Calculations on MgBe2Te3 [Cc] with HSE06 hybrid DFT yield a computed E$_{g}$ of 2.76 eV.

With HSE06+D3, we obtain for CuAu-ordered Ga$_{2}$SbAs a computed E$_{g}$ of 0.77 eV. As measured, GaAs0.5Sb0.5 (alloy, F-43m) has a band gap of 0.81 eV.